Simulation summary

HSE06 hybrid DFT predicts that the complex formed by the As vacancy and C substituting for As (VAs–CAs) in zincblende GaAs (charge +1, spin 1/2, about Cs symmetry, nucleus: Ga with 4 As at 2.45 to 2.48 Å, 4.0 Å from the atom with the most spin, mean of 2 alike) (remark: this charge is never the stable one; the isotropic part lacks core polarization) has a ⁶⁹Ga isotropic hyperfine coupling of 61.9 MHz and a ⁶⁹Ga anisotropic hyperfine parameter b (A∥ = a + 2b) of 3.67 MHz. DD-PBE0 on HSE06 geometries predicts that Nb substituting for Ga (NbGa) in wurtzite GaN (P63mc, no. 186) (charge +1, spin 1/2, about C1 symmetry, nucleus: Ga with 4 N at 1.93 to 1.98 Å, 3.16 Å from the atom with the most spin) (remark: the isotropic part lacks core polarization) has a ⁶⁹Ga isotropic hyperfine coupling of 83.0 MHz and a ⁶⁹Ga anisotropic hyperfine parameter b (A∥ = a + 2b) of 2.80 MHz. HSE06 hybrid DFT predicts that W substituting for Ga (WGa) in monoclinic Ga2O3 (charge +1, spin 1, on the Ga site with 6 O at a mean 2.00 Å, about C1 symmetry, nucleus: Ga with 6 O at 1.91 to 2.13 Å, 3.13 Å from the atom with the most spin) (remark: the isotropic part lacks core polarization) has a ⁶⁹Ga isotropic hyperfine coupling of 98.2 MHz and a ⁶⁹Ga anisotropic hyperfine parameter b (A∥ = a + 2b) of 1.49 MHz. HSE06 hybrid DFT predicts that the complex formed by the P vacancy and N substituting for P (VP–NP) in 3C-GaP (charge 0, spin 1/2, about C1 symmetry, nucleus: Ga with 3 P at 2.38 to 2.48 Å, 3.94 Å from the atom with the most spin) (remark: this charge is never the stable one; the isotropic part lacks core polarization) has a ⁶⁹Ga isotropic hyperfine coupling of 501 MHz and a ⁶⁹Ga anisotropic hyperfine parameter b (A∥ = a + 2b) of 14.3 MHz.